Crystal, Method, Remark, Barrier height ΦBn [eV], Barrier height ΦBp [eV]
MAX-phase Ti2AlN(0001) contact to monoclinic As2Te3(100), r2SCAN+rVV10 with HSE06 band edges, this method failed a lab check: a barrier's change between two metals on one substrate, 0.24, 0.42
WC-type MoP(0001) contact to 6H SiC(0001)B, r2SCAN+rVV10 with HSE06 band edges, this method failed a lab check: a barrier's change between two metals on one substrate, 0.62, 2.29